F diffusion from a deeper to a shallower site at Co/Si-terminated CoSi2(110), fluorine at 1.2 atoms/nm², resurfacing from the most favorable site at most 2.15 Å deep to the most favorable surface site by rev-vdW-DF2 + harmonic transition-state theory (remark: not checked against measurements) => log10 k (k in s⁻¹) at 200 °C 10.3, log10 k (k in s⁻¹) at 300 °C 10.8, log10 k (k in s⁻¹) at 400 °C 11.1
IrO2 in P42/mnm, tetragonal, Zr diffusion via vacancies, substitutional on the Ir site, paired with V_Ir by r2SCAN (remark: not checked against measurements; a structure wasn't relaxed in its final electronic state) => binding energy of the solute–vacancy pair (positive values mean binding) 0.24 eV
pristine Ni(111), ordered monolayer of the phosphonic acid C6H7O3P (R-PO(OH)2 → RPO3* + H2, R = phenyl), areal density 3.85 nm⁻², 2-molecule supercell by optB88-vdW on rev-vdW-DF2 geometries (remark: not checked against measurements) => SAM formation energy per molecule vs the unfunctionalized surface and gas-phase precursor (negative if exothermic) -1.42 eV
hydroxylated wurtzite ZnO(0001) surface with 5.6 OH per nm² in bridge sites, Si atom (bonded to 2 H and 2 I, and to O of the surface) of intact adsorbed SiH2I2, θ = 0.92 nm⁻² by PBEsol ΔSCF on r2SCAN+rVV10 geometries (remark: its lab check passed, but had no case like this; the slab has an unscreened polarization field; the slab's own field lowers the top's lines by roughly 0.2 eV against the substrate's; at best metastable, as a reacted form is lower; a bond of the surface opens) => Si 2p3/2 BE (vs. E_vac of the adsorbate-free surface, one-point calibration to experiment) 104.63 eV
amorphous In-Ga-Zn oxide (In:Ga:Zn = 1:3:6), Ga atom (bonded to 5 O; 3.47 Å from the defect) at an O vacancy holding two H (charge +2; as one H on metal and a hydroxyl; the missing O was bonded to 4 Zn; nearest metals Zn at 1.8 Å, Zn at 2.1 Å, Zn at 2.7 Å, Zn at 2.9 Å and Ga at 3.5 Å) by LAK on r2SCAN geometries (remark: such values missed their lab check; a learned potential made the glass) => ⁷¹Ga quadrupole coupling constant (C_Q) 9.1 MHz
the aqueous oxidation of the Ge-Ge bond of GeH3-GeH3 (a cluster model of germanium) by H2O2 with NH3, 3 further explicit waters, etchant at 1 mol/L, its parts already together, one-step oxidation by ωB97M-V/C-PCM//B3LYP-D4 (remark: this method missed its lab check; the change with temperature is unreliable; ωB97M-V's barriers for Ge and SiGe are far above those from measured etch rates) => base-10 logarithm of the per-bond Eyring rate in s⁻¹ at 80 °C and a pre-associated etchant concentration of 1 mol L⁻¹ -10.3
reaction Ir(MeCp)(cod)* → Ir(cod)* + (MeCp)* on Ir(211) precovered with 5.5 H per nm², 1.82 nm² cell, cod: 1,5-cyclooctadiene by RPBE//rev-vdW-DF2 (remark: it binds differently on the clean surface) => difference in gas-referenced transition-state energy between the covered and clean surfaces (covered − clean) 1.03 eV
single-layer AgBiP2Se6 with the CuInP2S6 structure, relaxed from a polar starting point, upward polarization by r2SCAN+rVV10 => a-axis lattice constant 6.661 angstrom
rutile (O2Ti), Cl interstitial defect by DD-RSH-CAM (remark: this charge state isn't settled) => distance between Cl and its nearest neighbor O in the +5 charge state 1.47 angstrom, distance between Cl and its nearest neighbor O in the +3 charge state 1.54 angstrom
MoP in P-6m2, Cr on Mo's site by PBEsol on r2SCAN geometries (remark: not checked against measurements) => defect formation energy of dissolved Cr, chemical potentials fixed by bulk Cr and bulk Mo 0.55 eV
theta-Al2O3, H interstitial defect neighboring an Al-site vacancy, charge -1, spin 1/2, on the Al site with 4 O at a mean 1.77 Å, about Cs symmetry, nucleus: Al with 4 O at 1.73 to 1.79 Å, 3.19 Å from the atom with the most spin by r2SCAN on HSE06 geometries (remark: the sign means little, as η is near 1) => aluminum-27 nuclear quadrupole coupling eQV_zz/h -4.95 MHz
amorphous Ga-Zn oxide (Ga:Zn = 1:5), Ga atom (neighbours O at 1.81, 1.84 and 1.85 Å; H at 1.61 Å; nearest metal Zn at 2.95 Å; 1.61 Å from the defect) at an O vacancy holding one H (charge +1; as H on metal; the missing O was bonded to 1 Ga and 3 Zn; nearest metals Zn at 1.9 Å, Ga at 2.0 Å, Zn at 2.0 Å, Zn at 2.4 Å and Zn at 3.1 Å) by LAK on r2SCAN geometries (remark: such values missed their lab check; a learned potential made the glass; the sign means little, as η is near 1) => ⁷¹Ga quadrupole coupling constant (C_Q) -7.8 MHz, asymmetry parameter of the nuclear quadrupole interaction 0.95